Calculated properties

ordered Hg0.375Zn0.625S (Pm, #6), In_Zn center (site 4 of 5), 1/10 substitution / HSE06 hybrid DFT / calculated maximum bandgap in the neighbourhood of the Fermi energy: 1.456 eV / calculated E_gap (HOMO-LUMO): 0.000 eV
Mg4Pt5Al (P4/mmm), (101) surface, 8.6 Å film / r²SCAN+SOC / work function: 4.1 eV
ordered Hf0.75Zr0.25S2 (R-3m, #166) / vdW-DF3-opt1 (remark: doubtful: it includes the strain energy of another functional's geometry) / energy of mixing ΔE_mix (reference states: HfS2 and ZrS2, both in space group R-3m): 0.458 meV atom⁻¹
rock-salt UAs, (001) surface plane, film thickness 11.4 Å / DFT (PBEsol) / N(E) within ~0.2 eV of E_F: 2.785 states/eV per atom / spin polarisation of the electronic states near the Fermi level: 78.40 % / largest on-site spin moment: 2.021 Bohr magnetons